- shorted metal-ferroelectric-metal structure of Pca2_1 ZrO2(111) with Ru(0001) as top and bottom electrodes, 6 cation planes thick, hcp Ru strained to fit the film, abrupt single-domain model, polarization counted from cubic fluorite: r2SCAN+rVV10 (remark: not checked against measurements) minimum principal strain of the electrode matched to the film (tensile positive) 0.4 %, max. principal electrode strain for lattice matching to the film (tensile > 0) 3.1 %
- tetragonal P4mm KNbO3(001) slab between two TiN(001) contacts held at the same potential, 17 cation planes thick, ending in NbO2, rock-salt TiN strained to fit the film, abrupt single-domain model: r2SCAN+rVV10 (remark: not checked against measurements) minimum principal strain of the electrode matched to the film (tensile positive) -6.0 %, max. principal electrode strain for lattice matching to the film (tensile > 0) -6.0 %
- wurtzite AlN(0001) thin film sandwiched between TiN(110) electrodes under short-circuit conditions, 8 cation planes thick, rock-salt TiN strained to fit the film, abrupt single-domain model: r2SCAN+rVV10 (remark: not checked against measurements) minimum principal strain of the electrode matched to the film (tensile positive) 3.9 %, max. principal electrode strain for lattice matching to the film (tensile > 0) 6.0 %
- tetragonal PbTiO3(001) film (space group P4mm) between two short-circuited SrO-terminated SrNbO3(001) electrodes, 17 cation planes thick, ending in TiO2, cubic perovskite SrNbO3 strained to fit the film, abrupt single-domain model: r2SCAN+rVV10 (remark: not checked against measurements) minimum principal strain of the electrode matched to the film (tensile positive) -3.7 %, max. principal electrode strain for lattice matching to the film (tensile > 0) -3.7 %
- short-circuited metal-insulator-metal stack (metal: W(110), insulator: wurtzite AlN(0001)), 6 cation planes thick, bcc W strained to fit the film, abrupt single-domain model: r2SCAN+rVV10 (remark: not checked against measurements) minimum principal strain of the electrode matched to the film (tensile positive) -1.7 %, max. principal electrode strain for lattice matching to the film (tensile > 0) 0.4 %
- MFM capacitor at V = 0 (film: Pca21 ZrO2 (001), both electrodes: ZrN (111) with Zr termination), 8 cation planes thick, rock-salt ZrN strained to fit the film, abrupt single-domain model, polarization counted from cubic fluorite: r2SCAN+rVV10 (remark: not checked against measurements) minimum principal strain of the electrode matched to the film (tensile positive) -6.2 %, max. principal electrode strain for lattice matching to the film (tensile > 0) -6.0 %
- shorted Hf0.5Zr0.5O2-based FeCAP (Pca21 phase, (111) orientation) with Ir(111) electrodes, 4 cation planes thick, ordered alloy, fcc Ir strained to fit the film, abrupt single-domain model, polarization counted from cubic fluorite: r2SCAN+rVV10 (remark: not checked against measurements) minimum principal strain of the electrode matched to the film (tensile positive) -0.8 %, max. principal electrode strain for lattice matching to the film (tensile > 0) 1.8 %
- short-circuited metal-insulator-metal stack (metal: Pt(110), insulator: wurtzite Al0.67Sc0.33N(0001)), 8 cation planes thick, ordered alloy with zigzag chains of the rarer cation, fcc Pt strained to fit the film, abrupt single-domain model: r2SCAN+rVV10 (remark: not checked against measurements) minimum principal strain of the electrode matched to the film (tensile positive) -6.5 %, max. principal electrode strain for lattice matching to the film (tensile > 0) 1.3 %
- tetragonal P4mm BaTiO3(001) slab between two TiN(001) contacts held at the same potential, 17 cation planes thick, ending in BaO, rock-salt TiN strained to fit the film, abrupt single-domain model: r2SCAN+rVV10 (remark: not checked against measurements) minimum principal strain of the electrode matched to the film (tensile positive) -6.1 %, max. principal electrode strain for lattice matching to the film (tensile > 0) -6.1 %
- metal-ferroelectric-metal stack of (001)-oriented P4mm BaTiO3 and Rh(001) electrodes at zero bias, 17 cation planes thick, ending in TiO2, fcc Rh strained to fit the film, abrupt single-domain model: r2SCAN+rVV10 (remark: not checked against measurements) minimum principal strain of the electrode matched to the film (tensile positive) 4.5 %, max. principal electrode strain for lattice matching to the film (tensile > 0) 4.5 %
- MFM capacitor at V = 0 (film: Pca21 HfO2 (001), both electrodes: TaC (111) with C termination), 8 cation planes thick, rock-salt TaC strained to fit the film, single domain, polarization counted from cubic fluorite: r2SCAN+rVV10 (remark: not checked against measurements) minimum principal strain of the electrode matched to the film (tensile positive) -4.5 %, max. principal electrode strain for lattice matching to the film (tensile > 0) -4.3 %
- a shorted capacitor of wurtzite AlN (0001) between Nb-ended NbN(111) electrodes, 8 cation planes thick, rock-salt NbN strained to fit the film, abrupt single-domain model: r2SCAN+rVV10 (remark: not checked against measurements) minimum principal strain of the electrode matched to the film (tensile positive) -0.4 %, max. principal electrode strain for lattice matching to the film (tensile > 0) -0.4 %